{"formula": "MgZn7SSe7", "sg": "Cm", "case": "Cu substituting for Zn (site 5 of 5), 7.14% Cu", "xc": "rMS-RPBEl", "remark": "doubtful: the moment doesn't fit the electron count, so bands are partly filled on this k-mesh", "calculated widest gap near the Fermi level [eV]": 1.568, "calculated gap between filled and empty levels [eV]": 0.000}
{"formula": "GaAl6BN8", "sg": "F-43m", "case": "neutral Li interstitial, 32-atom cell", "xc": "HSE06", "remark": "doubtful", "calculated widest gap near the Fermi level [eV]": 2.621, "net spin moment of the cell [μB]": 0.500, "largest spin moment on one atom [μB]": 0.138}
{"formula": "WMoS₃Se", "sg": "Cm", "case": "neutral missing Mo atom, calculated in a cell of 36 atoms", "xc": "GFN1-xTB (tight binding)", "calculated widest gap near the Fermi level [eV]": 0.890, "calculated gap between filled and empty levels [eV]": 0.157}
{"formula": "KNaPb₂Br₆", "sg": "R3", "xc": "PBEsol+D3(BJ)", "calculated widest gap near the Fermi level [eV]": 2.658, "calculated gap between filled and empty levels [eV]": 2.658}